ωB97M-V//r2SCAN+rVV10 run on AlMe2Cl adsorbed on Si0.5Ge0.5(100)-(2×1), with one Cl on each dimer atom, coverage 0.82 per nm², intact (remark: not checked against measurements; one random arrangement of the alloy; at best metastable, as a reacted form is lower in r2SCAN+rVV10) finished: E_ad with ½ E([AlMe2Cl]2) as the gas-phase reference = 0.09 eV
r2SCAN-D4//ωB97X-D3(BJ) run on ion-pair dissociation of gaseous SeBr into Se⁺ and Br⁻ by electron impact (remark: not checked against measurements) finished: thermodynamic threshold energy at 0 K = 8.95 eV
harmonic transition-state theory on RPBE//rev-vdW-DF2 run on CH3C(O)NCH2(ads) → CH3C(O)NCH(ads) + H(ads) on the Ru(0001) surface finished: log10 of the rate constant of the forward reaction in s⁻¹ at 200 °C = 8.6, log10 of the rate constant of the forward reaction in s⁻¹ at 300 °C = 9.4, log10 of the rate constant of the forward reaction in s⁻¹ at 400 °C = 10.0, log₁₀(k_−1/s⁻¹), reverse step, per site with θ = 1 for each reacting adsorbate, T = 300 °C = 8.6, base-10 logarithm of the reactive sticking coefficient at 300 °C = 0.0
rev-vdW-DF2 run on bare α-Al2O3(0001), ordered monolayer of the phosphonic acid C12H24F3O3P (R-PO(OH)2 → RPO3H* + H*, R = 12,12,12-trifluorododecyl, H* on a surface anion), 2.56 molecules per nm², 1 per cell (remark: this kind of calculation missed its lab check; protons moved, so the layer isn't quite the equation's product; includes a rearrangement of the surface) finished: monolayer height, measured from the uncoated surface's highest atom to the molecules' highest atom with H omitted = 12.1 Å
r2SCAN+rVV10 run on single Cd atom on suspended single-layer 1H-WSe2 with one V_Se in the top face, at the transition state for passing through finished: out-of-plane position relative to the sheet centre plane = -2.00 Å, Bader charge of Cd = 0.56 e, Hirshfeld spin moment of Cd = 0.09 μ_B, total magnetisation = 2 μ_B, minimum Cd–Se distance = 2.37 Å, minimum Cd–W distance = 2.71 Å
LAK on r2SCAN geometries run on InGaZnO4 with an amorphous structure, Zn atom (bonded to 5 O; to 4 O without the defect; 2.32 Å from the defect) at interstitial H (charge +1; as a hydroxyl; nearest metals Zn at 2.3 Å, Zn at 2.3 Å, Zn at 2.5 Å, In at 2.6 Å and Ga at 2.9 Å) (remark: such values missed their lab check; a learned potential made the glass) finished: electric quadrupole interaction constant C_Q(⁶⁷Zn) = -18.1 MHz
HSE06-D3(BJ)//r2SCAN+rVV10 with a CCSD(T) cluster correction run on single-silanol-terminated (101) surface of α-cristobalite SiO2 with a hydroxyl density of 4.9 nm⁻², etch step (*NH)SiF3 + HF(g) + H2O(g) → *NH2 + H2O(g) + SiF4(g) (HF breaking the last Si-N back bond, with H2O as the proton's relay), 1.63 nm² cell (remark: r2SCAN+rVV10 missed its lab check on barriers; a lower path may exist) finished: activation energy from the adsorbed state = 1.07 eV, transition-state energy minus the sum of the isolated reactant energies = -0.11 eV, ΔE‡_rev (from an intermediate) = 1.26 eV, effective barrier (largest energy rise from an earlier to a later state along the pathway, including desorption) = 1.07 eV
LAK ΔSCF on r2SCAN geometries run on TiN(001)/a-Al2O3/TiN(001) stack with 5.2 extra O atoms per nm², added O atom (bonded to 1 Al at 1.87 Å and 2 Ti at 1.88 to 2.10 Å; 2.1 Å into the amorphous Al2O3 from the electrode's outer plane) at interstitial O (2.1 Å into the amorphous Al2O3 from the electrode's outer plane) in a stack (remark: atoms' shifts narrowly missed their lab check; one small model of the interface; the stack has a lower, rebuilt form; includes a wider rearrangement of the stack; atoms move off their sites; the oxide's binding energies are probably too high) finished: BE(O 1s) from the Fermi level after calibration against a single measured line = 530.89 eV
PBE0-D3(BJ)//ωB97X-D3(BJ) run on RuCl(OH)(g) dissociating to RuCl(g) and OH(g) (remark: not checked against measurements) finished: D_0 = 3.74 eV
PBEsol + Boltzmann transport with a constant mean free path run on Pt3Si (space group #62), r2SCAN structure, axes c < a < b (remark: not checked against measurements) finished: transverse orbital magnetoresistance Δρ/ρ at Bλ = 100 T nm (averaged over three axes) = 4.4 %, transverse orbital magnetoresistance Δρ/ρ at Bλ = 1000 T nm (averaged over three axes) = 98 %, orbital Δρ_∥/ρ_0 averaged over three axes at Bℓ = 100 T·nm = 2.7 %, orbital Δρ_∥/ρ_0 averaged over three axes at Bℓ = 1000 T·nm = 40 %
HSE06 on r2SCAN+rVV10 geometries run on Sc-doped polar orthorhombic ZrO2 (Pca2₁) with Sc on 6.25% of cation sites and charge-compensating vacancies on 1.56% of O sites, (111) film at +1% biaxial strain, one quasi-random Zr30Sc2O63 cell, uniform polarization reversal with oxygen crossing the cation planes, through Pbcm finished: calculated bandgap (at the transition state) = 4.81 eV
r2SCAN+rVV10 run on a 3-atom Mo cluster on bare rutile TiO2(110), lowest heaped or upright form (remark: depends on the slab's thickness) finished: shortest intracluster Mo–Mo distance = 2.22 Å, d_min(O_surf) = 2.10 Å, q_B(cluster) = 1.52 e, net spin magnetisation of the cluster by Hirshfeld partitioning = 0.4 μ_B, cluster/support interaction energy with the isolated cluster kept at its adsorbed geometry (positive for attraction) = 6.08 eV
CCSD(T)//ωB97X-D3(BJ) run on the gas-phase dissociative electron attachment e⁻ + In(NCO)2 → In(NCO)⁻ + NCO (remark: not checked against measurements) finished: thermodynamic threshold energy at 0 K = 1.04 eV
ωB97M-V//ωB97X-D3(BJ) run on reaction NbFCl⁺(g) → NbCl(g) + F⁺(g) (remark: not checked against measurements) finished: ΔE_diss(0 K) = 15.90 eV
RPBE//r2SCAN+rVV10 run on bare Co(0001), reaction HfCp(OMe)3 → C8H13HfO3* + H* (by C-H scission; HfCp(OMe)3 = (cyclopentadienyl)trimethoxohafnium), 0.84 nm² cell (remark: not checked against measurements) finished: annealed-surface reaction energy, separated reactants to adsorbed products = 0.77 eV
transition-state theory on rev-vdW-DF2//r2SCAN+rVV10 run on amorphous WO3 surface bearing 4.1 OH groups per square nanometer, a model of the native oxide on W metal, MoCl5 adsorbed, 1.46 nm² cell (remark: not checked against measurements; one patch of a glass that a learned potential made) finished: Arrhenius E_des for intact molecular desorption at 250 °C = 1.09 eV, log10(k_des/s⁻¹) for molecular desorption at 150 °C = 5.1, log10(k_des/s⁻¹) for molecular desorption at 250 °C = 7.6, log10(k_des/s⁻¹) for molecular desorption at 350 °C = 9.3, log10(k_des/s⁻¹) for molecular desorption at 450 °C = 10.5